Crystal	System	Functional	Remark	Result
loss of one H atom from adsorbed AlH2F to the surface, forming AlHF* and H*, on Al-terminated Ni2Al3(10-11)	-	harmonic transition-state theory on r²SCAN+rVV10//rev-vdW-DF2	the same calculation in rev-vdW-DF2 missed its lab check on barriers	200 °C forward rate constant, log10(k/s⁻¹) 8.0; 300 °C forward rate constant, log10(k/s⁻¹) 8.8; 400 °C forward rate constant, log10(k/s⁻¹) 9.5; log10 k_b (s⁻¹ per site, unit coverages) at 300 °C 8.8; log10 of the fraction of gas-phase collisions with the surface that lead to reaction at 300 °C 0.0
reaction Si2H6* → 2 SiH3* on Si-terminated CoSi2(111) precovered with 1.3 iPr-amd per nm²	1.49 nm² cell, iPr-amd: N,N'-diisopropylacetamidinate	harmonic transition-state theory on rev-vdW-DF2	this method missed its lab check on clean surfaces' barriers	200 °C forward rate constant, log10(k/s⁻¹) 0.2; 300 °C forward rate constant, log10(k/s⁻¹) 2.1; 400 °C forward rate constant, log10(k/s⁻¹) 3.4; log10 k_b (s⁻¹ per site, unit coverages) at 300 °C -6.9; log10 γ (reaction probability per gas-phase collision with the surface, no blocking by the layer, 300 °C) -10.5
*CHCCHCHCCH → *CHCCHCHCC + *H over Rh(100)	-	harmonic transition-state theory on RPBE//rev-vdW-DF2	-	200 °C forward rate constant, log10(k/s⁻¹) 5.9; 300 °C forward rate constant, log10(k/s⁻¹) 7.2; 400 °C forward rate constant, log10(k/s⁻¹) 8.2; log10 k_b (s⁻¹ per site, unit coverages) at 300 °C 6.9; log10 of the fraction of gas-phase collisions with the surface that lead to reaction at 300 °C 0.0
elementary step SiH3N(CH3)2* → SiH2N(CH3)2* + H* on the Si termination of tetragonal MoSi2(112) at 5.6 nm⁻² I precoverage	1.24 nm² surface supercell	harmonic transition-state theory on optB88-vdW//rev-vdW-DF2	the same calculation in rev-vdW-DF2 missed its lab check on clean surfaces' barriers; the surface itself rearranges; the layer rearranges into a higher form than its reference, and a lower one may exist; the search may have missed a lower arrangement of the layer; may be too fast, as any rise to the separated fragments isn't counted	200 °C forward rate constant, log10(k/s⁻¹) 6.8; 300 °C forward rate constant, log10(k/s⁻¹) 7.8; 400 °C forward rate constant, log10(k/s⁻¹) 8.5
CH2CCHC(ads) → CHCCHC(ads) + H(ads) on Al/Cu-terminated θ-CuAl2(101)	-	harmonic transition-state theory on r²SCAN+rVV10//rev-vdW-DF2	the same calculation in rev-vdW-DF2 missed its lab check on barriers; the surface itself rearranges	200 °C forward rate constant, log10(k/s⁻¹) -2.2; 300 °C forward rate constant, log10(k/s⁻¹) 0.4; 400 °C forward rate constant, log10(k/s⁻¹) 2.3; log10 k_b (s⁻¹ per site, unit coverages) at 300 °C 4.5
the reaction MoHCp(CO)3* + O* → MoHCp(CO)2* + CO2* on Mo(110) precovered with 11.4 O per nm²	1.75 nm² cell	harmonic transition-state theory on rev-vdW-DF2	this method missed its lab check on clean surfaces' barriers; a bond is so stretched that an adsorbate may be little more than its pieces; it may split as it lands; the layer rearranges into a lower form than its reference; the layer has a lower arrangement that the search missed; the barrier may be far too high, as the path may not begin at the reactant's lowest pose; the layer rearranges into a higher form than its reference, and a lower one may exist; may be too fast, as any rise to the separated fragments isn't counted	log10 of the forward rate constant in site⁻¹ s⁻¹ at 200 °C and unit coverages -16.8; log10 of the forward rate constant in site⁻¹ s⁻¹ at 300 °C and unit coverages -11.6; log10 of the forward rate constant in site⁻¹ s⁻¹ at 400 °C and unit coverages -7.9
the reaction HCOOH* → HCO* + OH* on Ir(111) precovered with 1.9 acac per nm²	1.61 nm² cell, acac: acetylacetonate	harmonic transition-state theory on RPBE//rev-vdW-DF2	-	200 °C forward rate constant, log10(k/s⁻¹) 6.1; 300 °C forward rate constant, log10(k/s⁻¹) 7.0; 400 °C forward rate constant, log10(k/s⁻¹) 7.7; log10 k_b (s⁻¹ per site, unit coverages) at 300 °C 8.5
loss of one H atom from adsorbed CH3C(CH)O to the surface, forming CH3C(C)O* and H*, on Al-terminated RuAl(100)	-	harmonic transition-state theory on optB88-vdW//rev-vdW-DF2	the same calculation in rev-vdW-DF2 missed its lab check on barriers	200 °C forward rate constant, log10(k/s⁻¹) -2.0; 300 °C forward rate constant, log10(k/s⁻¹) 0.6; 400 °C forward rate constant, log10(k/s⁻¹) 2.3; log10 k_b (s⁻¹ per site, unit coverages) at 300 °C 2.9
reaction Ru(dmpd)2* → Ru(CH3C(CH)CHC(CH2)CH3)(dmpd)* + H* on Ru(0001) precovered with 7.5 CO per nm²	1.59 nm² cell, dmpd: 2,4-dimethylpentadienyl	harmonic transition-state theory on rev-vdW-DF2	this method missed its lab check on clean surfaces' barriers; may be too fast, as any rise to the separated fragments isn't counted	200 °C forward rate constant, log10(k/s⁻¹) 5.4; 300 °C forward rate constant, log10(k/s⁻¹) 6.7; 400 °C forward rate constant, log10(k/s⁻¹) 7.6
HfNF2 + H → HfNF + HF reaction with all species adsorbed on Hf/N-terminated HfN(100)	-	harmonic transition-state theory on RPBE//rev-vdW-DF2	freeing the products takes more than this barrier; the path's real top is probably higher; a lower minimum lies just before the saddle; only an estimate, as no saddle converged; a reactant or product has no intact minimum	log10 of the forward rate constant in site⁻¹ s⁻¹ at 200 °C and unit coverages -13.8; log10 of the forward rate constant in site⁻¹ s⁻¹ at 300 °C and unit coverages -9.0; log10 of the forward rate constant in site⁻¹ s⁻¹ at 400 °C and unit coverages -5.6
reaction SiN(CH3)2* + H* → HN(CH3)2* + Si* on Ni/Si-terminated NiSi(010) (axes b < a < c)	-	harmonic transition-state theory on optB88-vdW//rev-vdW-DF2	the same calculation in rev-vdW-DF2 missed its lab check on barriers; the saddle is only one stage's, and another may be higher; DFT didn't follow the whole path	log10 of the forward rate constant in site⁻¹ s⁻¹ at 200 °C and unit coverages -3.2; log10 of the forward rate constant in site⁻¹ s⁻¹ at 300 °C and unit coverages -0.3; log10 of the forward rate constant in site⁻¹ s⁻¹ at 400 °C and unit coverages 1.8; log10 k_b (s⁻¹ per site, unit coverages) at 300 °C 3.3
reaction AlH(Me-amd)* → Al(Me-amd)* + H* on Al/Cu-terminated η2-CuAl(001) (axes b < c < a)	Me-amd: N,N'-dimethylacetamidinate	harmonic transition-state theory on optB88-vdW//rev-vdW-DF2	the same calculation in rev-vdW-DF2 missed its lab check on barriers; the barrier may be too low, as DFT didn't follow the whole path	200 °C forward rate constant, log10(k/s⁻¹) -0.9; 300 °C forward rate constant, log10(k/s⁻¹) 1.9; 400 °C forward rate constant, log10(k/s⁻¹) 3.9; log10 k_b (s⁻¹ per site, unit coverages) at 300 °C 7.5